First-principles data

An S atom (bonded to H and C, and to Si of the surface) of intact adsorbed HexSH on dried amorphous SiO2, with strained, exposed Si and 1.4 free OH per nm² (coverage 0.69 per nm²) was studied in r2SCAN ΔSCF on r2SCAN+rVV10 geometries (remark: its lab check passed, but had no case like this; one small patch, and a learned potential made the glass; the surface is metastable, as it has a lower form), where its S 2p3/2 core-level binding energy (CLBE, from the surface's pre-adsorption vacuum level, aligned to one measured peak) equals 170.76 eV.

An S atom (bonded to H and C, and to Ir of the surface) of intact adsorbed MeSH on Ir(111), with a quarter layer of O in fcc hollows (2×2) (coverage 0.98 per nm²) was studied in r2SCAN ΔSCF on r2SCAN+rVV10 geometries (remark: its lab check passed, but had no case like this), where its BE(S 2p3/2) relative to the Fermi edge with single-line experimental calibration equals 163.62 eV.

Within PBEsol ΔSCF on r2SCAN+rVV10 geometries, an S atom (in C2H5S; bonded to C, and to Al of the surface; accepting 2 H bonds from O) of the adsorbed product of the step OH* + EtSH → SEt* + H2O on hydroxylated alpha-phase Al2O3 (0001) with 15.3 × 10¹⁴ bridging OH groups per cm² (coverage 0.73 per nm²) (remark: its lab check passed, but had no case like this; the product may have lower forms) is found to have a S 2p3/2 core-level binding energy (CLBE, from the surface's pre-adsorption vacuum level, aligned to one measured peak) of 165.49 eV.

Within PBEsol ΔSCF on r2SCAN+rVV10 geometries, an S atom (bonded to C, and to Ru and Al of the surface) of intact adsorbed COS on RuAl(110) (clean surface) (coverage 1.00 per nm²) (remark: its lab check passed, but had no case like this; at best metastable, as a reacted form is lower) is found to have a BE(S 2p3/2) relative to the Fermi edge with single-line experimental calibration of 161.83 eV.

Within PBEsol ΔSCF on r2SCAN+rVV10 geometries, a surface S atom (bonded to 2 H and Zn; donating 2 H bonds to S; 0.1 Å below the surface's top heavy atom; one of 4 alike) of zinc-blende ZnS(110), with one H2S for each top Zn, a third of them split into SH and H (remark: its lab check passed, but had no case like this; the surface is metastable, as it has a lower form) is found to have a S 2p3/2 XPS binding energy on the vacuum scale with single-line experimental calibration of 168.37 eV and a sulfur 2p3/2 core-electron binding energy shift (ΔCEBE) from the same level in the substrate of 1.90 eV.

An S atom (in F3S; bonded to 3 F, and to Si of the surface) of reacted SF6 (split into F3S (on Si) and 3 × F (on Ti)) on clean C54-TiSi2(001) (coverage 0.64 per nm²) was studied in r2SCAN ΔSCF on r2SCAN+rVV10 geometries (remark: its lab check passed, but had no case like this; the thin slab distorts; the surface is metastable, as it has a lower form; other products may be lower), where its BE(S 2p3/2) relative to the Fermi edge with single-line experimental calibration equals 166.55 eV.

Within HSE06 ΔSCF on r2SCAN+rVV10 geometries, an S atom (in CH3S; bonded to C, and to Si of the surface) of reacted MeSH (split into CH3S (on Si) and H (on Si)) on clean Si(100)-p(2×2) surface with asymmetric dimers (coverage 0.85 per nm²) (remark: its lab check passed, but had no case like this; other products may be lower) is found to have a S 2p3/2 core-level binding energy (CLBE, from the surface's pre-adsorption vacuum level, aligned to one measured peak) of 167.27 eV.

Within PBEsol ΔSCF on r2SCAN+rVV10 geometries, an S atom (bonded to H and C, and to 2 W of the surface) of intact adsorbed MeSH on pristine W(110) (coverage 0.88 per nm²) (remark: its lab check passed, but had no case like this; at best metastable, as a reacted form is lower) is found to have a BE(S 2p3/2) relative to the Fermi edge with single-line experimental calibration of 164.19 eV.

An S atom (bonded to 3 O and C) of gaseous methanesulfonic acid (MeSO3H) (isolated molecule) was studied in RPBE ΔSCF on r2SCAN+rVV10 geometries, where its S 2p3/2 XPS binding energy on the vacuum scale with single-line experimental calibration equals 174.53 eV and its S 2p3/2 CLS relative to S coordinated to 2 H in an isolated H2S molecule equals 4.33 eV.

An S atom (bonded to 4 Mo of the surface) of reacted SF6 (split into S (on Mo) and 6 × F (on Mo)) on pristine Mo(110) (coverage 0.89 per nm²) was studied in PBEsol ΔSCF on r2SCAN+rVV10 geometries (remark: its lab check passed, but had no case like this; other products may be lower), where its BE(S 2p3/2) relative to the Fermi edge with single-line experimental calibration equals 161.74 eV.

Within PBEsol ΔSCF on r2SCAN+rVV10 geometries, an S atom (bonded to 2 Ni and 2 Al of the surface) of reacted SF4 (split into S (on Al and Ni), 2 × F (on Al and Ni) and 2 × F (on Al)) on NiAl(110) (clean surface) (coverage 1.08 per nm²) (remark: its lab check passed, but had no case like this; other products may be lower) is found to have a BE(S 2p3/2) relative to the Fermi edge with single-line experimental calibration of 161.56 eV.

An S atom (in C2H5S; bonded to C, and to 2 In of the surface) of reacted EtSH (split into C2H5S (on In) and H (on O)) on pristine bixbyite-type In2O3(111) (coverage 0.56 per nm²) was studied in r2SCAN ΔSCF on r2SCAN+rVV10 geometries (remark: its lab check passed, but had no case like this; other products may be lower), where its S 2p3/2 core-level binding energy (CLBE, from the surface's pre-adsorption vacuum level, aligned to one measured peak) equals 167.03 eV.